[DFT (PBEsol)] NaAg2BiBr3Cl3 (P1): calculated Eg = 2.27 eV
[r2SCAN+SOC] Pd2CdZn6 (P-62m, hexagonal): calculated Eg = 0.00 eV
[RS-DDH] cubic AlAs, +1.5% uniaxial strain along [110]: calculated Eg = 2.03 eV; vs experiment: unstrained AlAs (cubic, F-43m): band gap = 2.16 eV (indirect)
[hybrid DFT (HSE06)] W2MoSiC4 (P3m1, trigonal): calculated Eg = 0.00 eV
[DFT (PBEsol)] Hf2SbS (R3m, rhombohedral): calculated Eg = 0.00 eV
[B3LYP] Mg3BeTe4 (P-43m, cubic): calculated Eg = 3.69 eV
[SOGGA] Ta6Ag3Au (Amm2, orthorhombic): calculated Eg = 0.00 eV
[hybrid DFT (HSE06)] MgCd2Zn2Se5 (R3m): calculated Eg = 1.99 eV
[PBEsol+DMFT] Mo2CuAl (P4/mmm, tetragonal): calculated Eg = 0.00 eV
[hybrid DFT (HSE06)] Ti2CN4 (P-3m1, trigonal): calculated Eg = 1.89 eV
[hybrid DFT (HSE06)] ScGa2 (Cmcm, orthorhombic): calculated Eg = 0.00 eV
[DFT-LDA] beta-SeO2, -0.8% biaxial strain in the (001) plane: calculated Eg = 3.60 eV
[hybrid DFT (HSE06)] GaGeS (C2/m, monoclinic): calculated Eg = 0.39 eV
[PBEsol0] AlGeP (P3m1): calculated Eg = 1.87 eV
[DD-r2SCANH] SrAg2Se2 (P-3m1, trigonal): calculated Eg = 1.79 eV
[hybrid DFT (HSE06)] Sc3SiO (P4/mbm, tetragonal): calculated Eg = 0.00 eV